DFT results

Compound, Space group, Case, Theory, Remark, Result
gas-phase dissociative electron attachment e⁻ + HfMeF → HfMe + F⁻, -, -, r²SCAN-D4//ωB97X-D3(BJ), not checked against measurements; the spin-orbit correction may lower a closed shell slightly too much, thermochemical reaction threshold ΔE(0 K) 3.66 eV
hafnium monosilicide, #62, "(101) surface plane, outer planes as cut: Si/Hf/Hf/Hf at depths of 0.0/0.1/1.1/1.5 Å, axes: 6.9 × 3.8 × 5.2 Å", r²SCAN+rVV10//rev-vdW-DF2, not checked against measurements, E_surf (at mid-range chemical potentials) 2.9 J/m2
"Hf(NMe2)4 adsorbed on amorphous Si2N2O with 1.7 NH2, 3.4 OH and 3.4 NH per nm²", -, "undissociated, 0.85 molecules/nm²", RPBE-D3//r²SCAN+rVV10, "not checked against measurements; one small patch, and a learned potential made the glass; the surface is metastable, as it has a lower form", Ead (negative values indicate attraction to the surface) -1.27 eV
isolated Cu adatom on Cu(100) with 0.25 ML of Zr substituted into the surface layer, -, -, transition-state theory on RPBE with r²SCAN+rVV10's prefactor, "not checked against measurements; a lower route may have been missed; the adatom is metastable, as it's lower once it enters or rearranges the surface; the adatom is partly embedded, or the surface buckles under it; the added element's arrangement is assumed; the prefactor is assumed, and may be tenfold off", "site-exchange rate per path with a top-layer atom, 25 °C 2.2e+07 s⁻¹; site-exchange rate per path with a top-layer atom, 100 °C 2.8e+08 s⁻¹; site-exchange rate per path with a top-layer atom, 250 °C 5.2e+09 s⁻¹; site-exchange rate per path with a top-layer atom, 400 °C 2.6e+10 s⁻¹"
the reaction Zn(C2H5)2* + MoF5* → Zn(C2H5)2F* + MoF4* on Mo(110), -, -, r²SCAN+rVV10//rev-vdW-DF2, this method puts whole depositions too far uphill; a bond is so stretched that an adsorbate may be little more than its pieces, "surface reaction energy ΔE, each adsorbate in its own cell -0.39 eV"
the gas-phase reaction HN(CH3)2 + SiH(NH2)3 → H2 + Si(NH2)3(N(CH3)2), -, second reactant: a molecular model of a hydride on nitride; surface modeled: silicon nitride, transition-state theory with Eckart tunneling on CCSD(T)//ωB97X-D3(BJ), not checked against measurements, log10 of the high-pressure-limit rate constant (cm³ molecule⁻¹ s⁻¹) at 100 °C -31.3; log10 of the high-pressure-limit rate constant (cm³ molecule⁻¹ s⁻¹) at 200 °C -28.1; log10 of the high-pressure-limit rate constant (cm³ molecule⁻¹ s⁻¹) at 300 °C -25.9; log10 of the high-pressure-limit rate constant (cm³ molecule⁻¹ s⁻¹) at 400 °C -24.3
"OH-terminated α-cristobalite SiO₂(101), 4.9 single SiOH/nm²", -, "reaction O-Hf(NEtMe)3* + H2Se → O-Hf(NEtMe)2(SeH)* + HNEtMe (co-reactant's ligand exchange; following O-H* + Hf(NEtMe)4 → O-Hf(NEtMe)3* + HNEtMe; the grafted Hf is bonded to one O and one OH of the surface), in-plane supercell area 1.63 nm²", r²SCAN+rVV10, other bonds change too, "zero-point correction to ΔE_rxn, from the separated reactants to the separated products 0.19 eV"
sublimation 1/2 Ga2(C4H11N2)2(Me)4(s) → GaC6H17N2(g) (C4H11N2 has SMILES CC(C)(C)N[NH-]), -, "molecular crystal, space group Pca21, 4 formula units per primitive cell, an ordered model of a disordered crystal", r²SCAN+rVV10//rev-vdW-DF2, the same calculation in rev-vdW-DF2 missed its lab check on differences between like compounds, "electronic sublimation energy (no vibrational corrections) 156.7 kJ/mol; subl. enthalpy (298 K, ΔE_static − 2RT approximation) 151.7 kJ/mol"
an interstitial O2 molecule in amorphous In-Ga-Zn oxide (In:Ga:Zn = 5:1:3), -, "charge 0, as a triplet O2 molecule, with O bonded to no metal, and O bonded to no metal", r2SCAN, a learned potential made the glass, internuclear separation of the bonded O–O pair 1.212 angstrom; highest harmonic LVM wavenumber of the defect in a rigid host 1521 1/cm; average partial charge of that oxygen from Bader analysis -0.07 e
Mn(CO)₅ + I⁻ channel of DEA to gaseous MnI(CO)₅, -, -, PBE0-D3(BJ)//ωB97X-D3(BJ), not checked against measurements, thermochemical reaction threshold ΔE(0 K) -0.72 eV
4H-silicon carbide, -, "B interstitial (Bᵢ), 4H host, defect with charge +1 and trigonal C3v symmetry", PBEsol at r²SCAN's lattice, -, "interatomic distance d_B–C from the defect B, averaged over 3 adjacent C atoms 1.727 angstrom"
zinc oxide, -, "Si at the Zn position (SiZn), most stable geometry for each charge state", r2SCAN, not checked against measurements, "ΔV_rel (q = +2, EF = EV) 2.0 Å^3; relaxation volume for q = +2, EF at the CBM 5.3 Å^3; linear strain dependence of the formation energy under in-plane biaxial tension on (001), defect charge +2, Fermi level pinned at the valence band edge -42 meV/%; rate of change of formation energy with axial tensile strain, stress applied along [100] only, charge +2, electron chemical potential at the valence band maximum -11 meV/%"